Calculated properties

RPBE+D4 predicts that Ru substituting for Si at the coincidence interface of Si-terminated CoSi2(111) with two sheets of graphene (one solute atom per 1.10 nm², matched at 3:7 surface cells, rotated by 10.9°, graphene strained by 0.1% and 0.1%) (remark: not checked against measurements; an idealized interface, with no sites tried inside the graphene; the solute relaxes over 1 Å off that site) has a segregation energy from a substitutional site in bulk CoSi2 (negative if bound) (most stable site) of -0.93 eV. GGA-PBEsol predicts that As_Si at the coincidence-site-lattice interface between Si-terminated CoSi₂(111) and bcc Ta(110) (interfacial solute density of one atom per 1.22 nm², 5:8 surface cells in coincidence at 24.7°, tantalum layer strained by 0.5% and -1.5%) (remark: not checked against measurements; an idealized interface, with no sites tried inside the Ta) has a segregation energy from a substitutional site in bulk CoSi2 (negative if bound) (most stable site) of -0.33 eV.